[rev-vdW-DF2//r²SCAN+rVV10] methylated amorphous SiO2 (a model of SiOCH), with 2.8 Si-CH3 and 1.4 OH per nm², bis(ethylcyclopentadienyl)ruthenium adsorbed on a full inhibitor layer of benzoic acid (bound by PhCOOH + OH* → C7H5O2* + H2O; 0.7 per nm²), 1.45 nm² cell (remark: not checked against measurements; one patch of a glass that a learned potential made; the slab may have a lower form): molecular adsorption energy, E(surface + molecule) − E(surface) − E(molecule) = -0.75 eV